With r2SCAN, we obtain for a neutral Ga-on-Al antisite defect (site 3 of 3) in gallium aluminum nitride (GaAl3N4) (Cc) (32-atom host supercell, chemical potentials taken from the elemental phases) a formation energy E_f of 1.93 eV.

Calculations on a neutral Ca vacancy (8-fold site) in Ca3Au4Sn (R-3m) (32-atom cell, from the pure elements) with r2SCAN yield a formation energy E_f of 2.33 eV.

Calculations on a neutral vacancy on the Ti sublattice (site 4 of 5) in Ti12AgZn3 intermetallic (P4/mmm) (32-atom host supercell, chemical potentials taken from the elemental phases) with PBEsol yield a formation energy E_f of 2.13 eV.

Calculations on a neutral In-on-Zn antisite defect (5-fold site) in Ba2AgZn3In4 intermetallic (P-4m2) (30-atom host supercell, chemical potentials taken from the elemental phases) with PBEsol yield a formation energy E_f of -0.26 eV.

With MACE-MPA-0 (machine-learned potential), we obtain for a neutral Ga-on-Mg antisite defect in MgGa12 intermetallic (Im-3) (52-atom supercell, Mg-rich conditions) (remark: doubtful: the cell's symmetry or starting geometry may have kept it from a lower structure) a formation energy E_f of 0.54 eV.

With HSE06, we obtain for a neutral vacancy on the Cd sublattice in cadmium rhodium fluoride (CdRhF6) (R-3) (32-atom host supercell, chemical potentials taken from the elemental phases) (remark: doubtful: it includes the strain energy of another functional's geometry) a formation energy E_f of 6.90 eV.

Calculations on a neutral vacancy on the Al sublattice in zirconium tungsten aluminum carbide (Zr3W3Al2C4) (P-3m1) (48-atom host supercell, chemical potentials taken from the elemental phases) with r²SCAN+rVV10 yield a formation energy E_f of 3.02 eV.

With HSE06, we obtain for a neutral Mo-on-La antisite in La2MoO6 (P21/c) (36-atom cell, from the pure elements) a formation energy E_f of 6.45 eV.

With PBEsol, we obtain for a neutral vacancy on the Mo sublattice (site 3 of 5) in molybdenum platinum silicide (Mo12PtSi3) (Pmmm) (32-atom host supercell, chemical potentials taken from the elemental phases) a formation energy E_f of 2.89 eV.

Calculations on the neutral O self-interstitial in strontium tungsten oxide (SrW4O12) (Im-3m) (34-atom host supercell, chemical potentials taken from the elemental phases) with r2SCAN yield a formation energy E_f of 4.56 eV.

With SOGGA11, we obtain for a neutral Se-on-Hg antisite defect (site 2 of 3) in Cd3Hg3SeTe5 (Pmm2) (24-atom host supercell, chemical potentials taken from the elemental phases) (remark: doubtful: it includes the strain energy of another functional's geometry) a formation energy E_f of 2.14 eV.

Calculations on a neutral vacancy on the Bi sublattice in lithium scandium bismuth oxide (LiSc2BiO6) (R3) (40-atom host supercell, chemical potentials taken from the elemental phases) with MACE-MPA-0+D3(BJ) (machine-learned potential) yield a formation energy E_f of 8.90 eV.

Calculations on a neutral Ga vacancy in MgRhGa (P31m) (27-atom cell, from the pure elements) with r²SCAN+rVV10 (remark: doubtful: it includes the strain energy of another functional's geometry) yield a formation energy E_f of 1.98 eV.

Calculations on a neutral Si-on-Al antisite defect in Al2Si2O7 (P2_1/c) (44-atom host supercell, chemical potentials taken from the elemental phases) with r²SCAN+D4 (remark: doubtful: it includes the strain energy of another functional's geometry) yield a formation energy E_f of 4.69 eV.

Calculations on a neutral Sb-on-In antisite defect in indium aluminum antimonide (In2Al5Sb7) (I-4m2) (28-atom host supercell, chemical potentials taken from the elemental phases) with SevenNet-0 (machine-learned potential) yield a formation energy E_f of 0.76 eV.

Calculations on a neutral vacancy on the Hf sublattice in hafnium platinum silicide (HfPt2Si2) (I4/mmm) (25-atom host supercell, chemical potentials taken from the elemental phases) with PET-OMat-S (machine-learned potential) (remark: doubtful: it relaxed to a cell whose proportions differ from the given one's by over 8%) yield a formation energy E_f of 2.14 eV.